First-principles data

Calculations on C15 LaPt2 [Fd-3m] (compare: elements) with DFT-PBEsol yield an E_g (PBEsol) of 0.00 eV. Experimentally, it has a band gap of 0 eV (a metal, no gap).
Calculations on Mn11SiO24 [P2] (compare: mixture) with DFT-PBEsol yield an E_g (PBEsol) of 0.56 eV.
With DFT-PBEsol, we obtain for V4C2N [P4_122] (compare: mixture) an E_g (PBEsol) of 0.00 eV.
Calculations on α-NaAsF6 (compare: elements) with DFT-PBEsol yield an E_g (PBEsol) of 5.56 eV.
With DFT-PBEsol, we obtain for MgCo2NiC [P4/mmm] (compare: mixture) an E_g (PBEsol) of 0.00 eV.
With DFT-PBEsol, we obtain for Cr2P2O7 [C2/m] (compare: mixture) an E_g (PBEsol) of 1.16 eV.
With DFT-PBEsol, we obtain for Co7Ge [Im-3m] (compare: mixture) an E_g (PBEsol) of 0.00 eV.
Calculations on Li5MnN4 [Pmmn] (compare: mixture) with DFT-PBEsol yield an E_g (PBEsol) of 1.00 eV.